{"compound": "vaterite-type BLuO3", "space_group": "C2/c, #15", "system": "temperature: 300", "method": "DFT-HSE06", "lattice contribution to the thermal conductivity at 300 K, maximum over all directions (Boltzmann transport, HSE06) [W/(m·K)]": 5.32, "average isotopically pure lattice thermal conductivity at 300 K (BTE, HSE06) [W/(m·K)]": 4.37, "proportion of heat-carrying phonon scattering due to 4-phonon interactions at 300 K (Peierls-Boltzmann equation, HSE06 hybrid functional) [%]": 8.4, "Λ at κ_cum/κL = 0.5 (HSE06 phonon BTE, 300 K) [nm]": 73.3, "κph(300 K) along a from HSE06 Boltzmann transport calculations [W/(m·K)]": 4.01, "b-axis lattice thermal conductivity at 300 K (HSE06, phonon BTE) [W/(m·K)]": 3.74}